Simulation summary

pristine Mo(110), ordered monolayer of the carboxylic acid C12H24O3 (R-COOH → RCOO* + ½ H2, R = 11-hydroxyundecyl), 4.77 molecules per nm², 1 per cell / rev-vdW-DF2 (remark: this kind of calculation missed its lab check; such changes were mostly too negative; a carboxylate has bent over, and binds through its carbon too) / work-function modification Δϕ due to the coating: -0.72 eV
bare anatase TiO2(101), ordered monolayer of the sulfonic acid C12H26O3S (R-SO3H → RSO3* + H*, R = dodecyl, H* on a surface anion), 2.58 molecules per nm², 1 per cell / BEEF-vdW on rev-vdW-DF2 geometries (remark: this kind of calculation missed its lab check; such changes were mostly too negative) / vacuum level shift ΔE_vac on coating, excluding band bending: -0.08 eV
bare (0001) surface of α-Al2O3, ordered monolayer of the thiol C6HF5S (R-SH → RS* + H*, R = pentafluorophenyl, H* on a surface anion), 2.56 molecules per nm², 1 per cell / BEEF-vdW on rev-vdW-DF2 geometries (remark: this kind of calculation missed its lab check; such changes were mostly too negative) / vacuum level shift ΔE_vac on coating, excluding band bending: 0.67 eV
bare monoclinic WO3(001), ordered monolayer of the amine C12H27N (R-NH2 → RNH2*, R = dodecyl), 1.84 molecules per nm², 1 per cell / r2SCAN+rVV10 on rev-vdW-DF2 geometries (remark: this kind of calculation missed its lab check; such changes were mostly too negative) / vacuum level shift ΔE_vac on coating, excluding band bending: -1.28 eV
pristine W(110), ordered monolayer of the amine C8H19N (R-NH2 → RNH2*, R = octyl), 4.04 molecules per nm², 2 per cell / BEEF-vdW on rev-vdW-DF2 geometries (remark: this kind of calculation missed its lab check; such changes were mostly too negative) / work-function modification Δϕ due to the coating: -2.71 eV
bare monoclinic HfO2(001), ordered monolayer of the thiol C12H10S (R-SH → RS* + H*, R = biphenyl-4-yl, H* on a surface anion), 3.79 molecules per nm², 2 per cell / r2SCAN+rVV10 on rev-vdW-DF2 geometries (remark: this kind of calculation missed its lab check; such changes were mostly too negative) / vacuum level shift ΔE_vac on coating, excluding band bending: -1.26 eV
bare (100) surface of TiN, ordered monolayer of the phosphonic acid C4H11O3P (R-PO(OH)2 → RPO3H* + ½ H2, R = butyl), 3.2 molecules per nm², 2 per cell / BEEF-vdW on rev-vdW-DF2 geometries (remark: this kind of calculation missed its lab check; such changes were mostly too negative) / work-function modification Δϕ due to the coating: 0.48 eV
bare (111) surface of Cu2O, ordered monolayer of the thiol C2H6S (R-SH → RS* + H*, R = ethyl, H* on a surface anion), 4.84 molecules per nm², 3 per cell / r2SCAN+rVV10 on rev-vdW-DF2 geometries (remark: this kind of calculation missed its lab check; such changes were mostly too negative; a non-stoichiometric surface may be more stable; the molecules pull a cation off the surface, and may etch it) / vacuum level shift ΔE_vac on coating, excluding band bending: -1.51 eV
pristine Cu(111), ordered monolayer of the alcohol C12H26O (R-OH → RO* + ½ H2, R = dodecyl), 3.64 molecules per nm², 1 per cell / rev-vdW-DF2 (remark: this kind of calculation missed its lab check; such changes were mostly too negative) / work-function modification Δϕ due to the coating: -1.51 eV
pristine Ru(0001), ordered monolayer of the amine C4H11N (R-NH2 → RNH2*, R = butyl), 4.54 molecules per nm², 2 per cell / rev-vdW-DF2 (remark: this kind of calculation missed its lab check; such changes were mostly too negative) / work-function modification Δϕ due to the coating: -2.93 eV
pristine Co(0001), ordered monolayer of the amine C8H19N (R-NH2 → RNH2*, R = octyl), 4.76 molecules per nm², 1 per cell / r2SCAN+rVV10 on rev-vdW-DF2 geometries (remark: this kind of calculation missed its lab check; such changes were mostly too negative) / work-function modification Δϕ due to the coating: -3.10 eV